Simulation summary

r2SCAN+rVV10 predicts that ruthenium on the bismuth site (Ru_Bi) in rhombohedral Bi₂Te₃ (R3̄m) has a net atomic charge of Ru from Bader analysis, defect charge state +1 of 0.25 e, a net atomic charge of Ru from Bader analysis, defect charge state 0 of 0.20 e and a net atomic charge of Ru from Bader analysis, defect charge state -1 of 0.09 e.
r2SCAN meta-GGA predicts that interstitial ruthenium (Ruᵢ) in Dy₂O₃ (Ia3̄) has a net atomic charge of Ru from Bader analysis, defect charge state -2 of -0.72 e.